Formula	Space group	Case	Functional	Nearest Cl–Ru separation [angstrom]	Separation of the chlorine atom from the closest ideal Cl-neighboring ruthenium lattice site [angstrom]	Cl jump distance [angstrom]
Ru	P6_3/mmc	Cl_i migration, Cl in 7-fold Ru coordination at the rate-determining saddle point for three-dimensional diffusion	DFT (r2SCAN)	2.04	1.52	1.60